DFT results

r2SCAN meta-GGA gives Ni$_3$V$_2$O$_6$ [C2/m] an atomic volume of 9.8 Å³/atom. r2SCAN meta-GGA predicts that Cs$_2$PtAs$_2$ [Cmcm] has an atomic volume of 34.5 Å³/atom.